Calculated properties

r²SCAN+rVV10 predicts that the reaction SiH2(g) → SiH2* (addition to dangling bonds; the Si atom bridges the two sites) at two neighbouring atoms of a step's edge (bare Si and bare Si) on otherwise H-covered Si(001)-2×1 with unrebonded SB steps (4.73 nm² cell) has a Si-Si distance at the transition state (a bond that the reaction forms, shorter of two) of 2.30 Å, a Si-Si distance at the transition state (a bond that the reaction forms, longer of two) of 3.70 Å and a lower bound on the transition state's imaginary frequency of 106 cm-1.